Computed values

hexagonal Ta4InSnC2 (space group P-6m2) / r²SCAN / states at the Fermi level per eV per atom of its element (Ta 5d): 0.61 / states at the Fermi level per eV per atom of its element (In 5s): 0.027 / states at the Fermi level per eV per atom of its element (In 5p): 0.13 / states at the Fermi level per eV per atom of its element (Sn 5s): 0.068 / states at the Fermi level per eV per atom of its element (Sn 5p): 0.22 / states at the Fermi level per eV per atom of its element (C 2p): 0.086
tetragonal SrLa4Au5 (space group P4/mmm) / r²SCAN / states at the Fermi level per eV per atom of its element (Sr 4d): 0.57 / states at the Fermi level per eV per atom of its element (La 5d): 0.93 / states at the Fermi level per eV per atom of its element (La 4f): 0.13 / states at the Fermi level per eV per atom of its element (Au 5d): 0.091
rhombohedral BaSr2LaIn4 (space group R-3m) / r²SCAN / states at the Fermi level per eV per atom of its element (Ba 5d): 0.40 / states at the Fermi level per eV per atom of its element (Sr 4d): 0.57 / states at the Fermi level per eV per atom of its element (La 5d): 0.84 / states at the Fermi level per eV per atom of its element (La 4f): 0.17 / states at the Fermi level per eV per atom of its element (In 5s): 0.039 / states at the Fermi level per eV per atom of its element (In 5p): 0.63
trigonal SnSiSe3 (space group P-31m) / r²SCAN+rVV10 / states at the Fermi level per eV per atom of its element (Sn 5s): 0.52 / states at the Fermi level per eV per atom of its element (Sn 5p): 0.042 / states at the Fermi level per eV per atom of its element (Si 3p): 0.027 / states at the Fermi level per eV per atom of its element (Se 4p): 0.42